DFT results

At the r2SCAN level, CuCoS₂ [No. 166] shows a hole mass (harmonic mean over directions) of 0.924 m_e.
At the PBEsol level, ordered Ba₀.₂Ca₀.₈Se [No. 12] shows a hole mass (harmonic mean over directions) of 0.396 m_e and a highest zone-centre vibration of the computed cell of 221.8 cm⁻¹.
According to rev-vdW-DF2, a free-standing 2D crystal of GeP [No. 164] (number of layers: 1) has a hole mass (harmonic mean over directions) of 4.978 m_e.
At the r2SCAN+D3(BJ) level, BaCdOS [P63mc] (remark: doubtful) shows a hole mass (harmonic mean over directions) of 0.681 m_e.
According to HLE17, Rb8SeSTe2 [P2/m] (remark: doubtful) has a hole mass (harmonic mean over directions) of 3.864 m_e.
At the SCAN+rVV10 level, Zn₄Si₃GeO₁₂ [No. 146] shows a hole mass (harmonic mean over directions) of 2.050 m_e.
According to MVS, CdBr₂ [No. 166] (remark: doubtful) has a hole mass (harmonic mean over directions) of 1.381 m_e.
According to TASK, CsBiSTe [No. 160] (remark: doubtful) has a hole mass (harmonic mean over directions) of 0.790 m_e.
At the r2SCAN+D3(BJ) level, a free-standing 2D crystal of ReSeTe [No. 2] (N = 2 layers) shows a hole mass (harmonic mean over directions) of 0.901 m_e.
At the r2SCAN level, CdZn₄Se₂Te₃ [No. 8] shows a hole mass (harmonic mean over directions) of 0.249 m_e.
At the r2SCAN+D3(BJ)-ATM level, Pd₂GeO₆ [No. 12] shows a hole mass (harmonic mean over directions) of 2.509 m_e.
According to r2SCAN, Al3GaBP5 [Cm] has a hole mass (harmonic mean over directions) of 0.306 m_e, a shear modulus (Hill average) of 61.83 GPa, a Young's modulus (Hill average) of 153.3 GPa, an energy of mixing from Al3B2P5 and Al3Ga2P5 in the Imm2 structure of 18.89 meV/atom, a Poisson's ratio (Hill average) of 0.240 and a Vickers hardness (empirical estimate) of 9.336 GPa.